DFT results

At the GGA-PBEsol level, Al₃Rh₂Ir [Cmmm, No. 65] shows a longitudinal speed of sound in a polycrystal of 6.095 km/s, a transverse speed of sound in a polycrystal of 3.336 km/s and an elastic Debye temperature of 468.6 K.